Computed values

Calculations on the reaction WF6 → WF5* + F* (dissociative adsorption) on 0.25 ML O(hcp)/Ru(0001) in the (2×2) phase (1.01 nm² cell) with r²SCAN+rVV10 (remark: the saddle covers only part of the step) yield a net charge of the reacting Ru atom from Bader analysis of the transition state of 0.30 e, a net charge of the reacting O atom from Bader analysis of the transition state of -0.99 e, a net charge of the reacting W atom from Bader analysis of the transition state of 3.33 e and a net charge of the reacting F atom from Bader analysis of the transition state of -0.64 e.
Calculations on the reaction RuO4 → RuO3* + O* at a full inhibitor layer of benzotriazole (bound by benzotriazole → C6H4N3* + ½ H2; 5.0 per nm²), less one molecule per cell, on bare TiN(100) slab (1.78 nm² cell) with r²SCAN+rVV10 yield a q_B(reacting Ru, TS) from Bader charge analysis of 1.42 e and a q_B(reacting O, TS) from Bader charge analysis of -1.00 e.
Calculations on the reaction Ru(EtCp)* + H2 → RuH* + EtCpH on amorphous Al2O3 at a coverage of 7.2 OH/nm² after conversion of one O-H* site to O-Ru(EtCp)* by Ru(EtCp)₂ with release of EtCpH (1.11 nm² cell) with r²SCAN+rVV10 (remark: a structure isn't fully relaxed; one patch of a glass that a learned potential made; the reference surface relaxed to a lower form; the slab has a lower form) yield a q_B(reacting Ru, TS) from Bader charge analysis of 0.81 e.
Calculations on the reaction Ru(tmm)(CO)3 → Ru(tmm)(CO)2* + CO* (Ru(tmm)(CO)3 = tricarbonyl(trimethylenemethane)ruthenium) at a full inhibitor layer of bis(dimethylamino)dimethylsilane (bound by SiMe2(NMe2)2 → SiC6H17N2* + ½ H2; 1.2 per nm²), less one molecule per cell, on clean Pt(111) (1.67 nm² cell) with r²SCAN+rVV10 yield a q_B(reacting Ru, TS) from Bader charge analysis of 0.69 e and a q_B(reacting C, TS) from Bader charge analysis of 1.04 e.
With r²SCAN+rVV10, we obtain for the reaction WF6 → WF5* + F* (with further changes of bonds) on disordered RuO2 layer on Ru(0001), with 3.8 OH per nm² (a model of ruthenium's native oxide) (1.57 nm² cell) (remark: one patch of a glass that a learned potential made) a q_B(reacting Ru, TS) from Bader charge analysis of 1.40 e, a q_B(reacting W, TS) from Bader charge analysis of 3.42 e and a q_B(reacting F, TS) from Bader charge analysis of -0.66 e.
Calculations on the reaction Ru(tmm)(CO)3 → Ru(tmm)(CO)2* + CO* (Ru(tmm)(CO)3 = tricarbonyl(trimethylenemethane)ruthenium) at a full inhibitor layer of butylamine (bound by BuNH2 → C4H10N* + ½ H2; 6.1 per nm²), less one molecule per cell, on bare Cu(111) (1.48 nm² cell) with r²SCAN+rVV10 (remark: an unconfirmed saddle) yield a q_B(reacting Ru, TS) from Bader charge analysis of 0.71 e and a q_B(reacting C, TS) from Bader charge analysis of 0.63 e.